Calculated properties

orthorhombic Nb₆MgPd₃ [Amm2, no. 38] was studied in GGA-PBEsol, where its formation energy per atom equals -0.20 eV atom⁻¹.
rhombohedral CaB₂GeO₆ [R3̄, no. 148] was studied in DFT-LDA (remark: doubtful: it includes the strain energy of another functional's geometry), where its formation energy per atom equals -2.73 eV atom⁻¹.
Within SG4, orthorhombic Mg₂ScIn₃ [Cmmm, no. 65] is found to have a formation energy per atom of -0.30 eV atom⁻¹.
HfIrSi5 [P4/mmm] was studied in GGA-PBEsol, where its formation energy per atom equals -0.15 eV atom⁻¹.
Within r²SCAN, TiCrB4 [P6/mmm] is found to have a formation energy per atom of -0.66 eV atom⁻¹.
Within r²SCAN, monoclinic Pb₂Sn₂HgS₅ [Cm, no. 8] (ordering with Cm symmetry, 50% of pairs unlike) is found to have a formation energy per atom of -0.47 eV atom⁻¹.
Within LAK, hexagonal K₂Cu [P6/mmm, no. 191] is found to have a formation energy per atom of 0.41 eV atom⁻¹.
monoclinic Zr₂HfTaC₂N₂ [C2/m, no. 12] was studied in r²SCAN, where its formation energy per atom equals -1.41 eV atom⁻¹.
orthorhombic NbCoGe [Pnma, no. 62] was studied in SevenNet-l3i5 (machine-learned potential), where its formation energy per atom equals -0.50 eV atom⁻¹.
Within DFT-LDA, trigonal ZnBeSeTe [P3m1, no. 156] is found to have a formation energy per atom of -0.49 eV atom⁻¹.
Zn2Hg4SSe5 [P3m1] was studied in PET-MAD-S 1.6+D3(BJ) (machine-learned potential), where its formation energy per atom equals -0.43 eV atom⁻¹.
Within GGA-PBEsol, orthorhombic Co₆HfTiNbSi₆ [Fmm2, no. 42] is found to have a formation energy per atom of -0.72 eV atom⁻¹.
W3MoCu2Al10 [P4/mmm] was studied in TM (remark: doubtful: it includes the strain energy of another functional's geometry), where its formation energy per atom equals -0.18 eV atom⁻¹.
Within r²SCAN, trigonal In₃PAsSb [P3m1, no. 156] is found to have a formation energy per atom of -0.29 eV atom⁻¹.
Within GGA-PBEsol, orthorhombic NbNiSi [Imma, no. 74] is found to have a formation energy per atom of -0.73 eV atom⁻¹.
Within AM05, CaPdCl4 [I4/mcm] is found to have a formation energy per atom of -1.46 eV atom⁻¹.
orthorhombic Cu₂GeSeTe₂ [Cmc2₁, no. 36] was studied in r²SCAN, where its formation energy per atom equals -0.15 eV atom⁻¹.
rhombohedral Sn₄SSe₂Te [R3m, no. 160] was studied in r²SCAN, where its formation energy per atom equals -0.37 eV atom⁻¹.
monoclinic Cd₈S₆TeSe [Pm, no. 6] was studied in GGA-PBEsol, where its formation energy per atom equals -0.56 eV atom⁻¹.
tetragonal BaSrCo₄C₄ [I422, no. 97] was studied in HSE, where its formation energy per atom equals 0.45 eV atom⁻¹.
orthorhombic MgSc₃O [Cmmm, no. 65] was studied in optB86b-vdW (remark: doubtful: it includes the strain energy of another functional's geometry), where its formation energy per atom equals -1.33 eV atom⁻¹.
hexagonal FeCo₃Ni₃ [P6₃/m, no. 176] was studied in MACE-MPA-0 (machine-learned potential), where its formation energy per atom equals -0.02 eV atom⁻¹.
Within SevenNet-0 (machine-learned potential), SnHf2S5Te [P3m1] (remark: doubtful: it includes the strain energy of another functional's geometry) is found to have a formation energy per atom of -0.92 eV atom⁻¹.
monoclinic Sb₆S₂Te₇ [C2/m, no. 12] was studied in rev-vdW-DF2, where its formation energy per atom equals -0.15 eV atom⁻¹.